Calculated properties

Q: What does revTPSS give for Ga2Al4P3As3 (Pmm2) (remark: doubtful)?
A: The me* is 0.32 m0.

Task: estimate the PBE0+SOC result for orthorhombic InAl4NAs4 (Imm2, no. 44).
Answer: computed energy band gap 1.9 eV

Task: estimate the HSE06 result for triclinic RbCdSbBr3Cl3 (P1, no. 1) (+1.6% uniaxial strain along [100], other dimensions held).
Answer: computed energy band gap 4.0 eV

Task: estimate the r2SCAN result for Hf2GaB6 (P6/mmm).
Answer: phonon contribution to the basal-plane electrical resistivity at 300 K 17.80 uOhm cm, phonon-limited resistivity along the c axis at 300 K 14.34 uOhm cm, EPC constant λ 0.525 and electron mean free path λ (300 K) 8.499 nm

Q: What does HISS+SOC give for Sr3CaMg2 (P4/mmm) (on the lattice of Ba3CaMg2)?
A: The computed energy band gap is 0.0 eV.

Q: What does PBEsol give for tetragonal SrPtAgGe2 (I-4m2, no. 119)?
A: The formation energy is -0.6 eV atom⁻¹.

Task: estimate the PBEsol result for orthorhombic Sr2ZnSbAs (Cmc21, no. 36).
Answer: G_VRH 26.34 GPa, Hill-averaged Young's modulus 64.13 GPa, polycrystalline Poisson's ratio ν (Hill average) 0.217, vL (polycrystal) 3.818 km/s, aggregate shear-wave velocity VS 2.294 km/s and Debye temperature ΘD from the average sound velocity 245.8 K

Task: estimate the HSE06 result for orthorhombic MgZn2Se3 (Pmn21, no. 31).
Answer: computed energy band gap 2.7 eV